DFT results

Task: estimate the r2SCAN meta-GGA result for Ti2Nb4C3Sb3 (C2/c).
Answer: volume 15.7 Å³/atom

Task: estimate the r²SCAN+rVV10 result for C12H14N2O5 (P-1).
Answer: volume 8.7 Å³/atom